| Crystal | Theory | Remark | Thermodynamic energy threshold E_thr at 0 K [eV] |
|---|---|---|---|
| gas-phase ion-pair formation e⁻ + BH(OMe)2 → BH(OMe)⁺ + OCH3⁻ + e⁻ | B2GP-PLYP-D3(BJ)//ωB97X-D3(BJ) | not checked against measurements | 10.55 |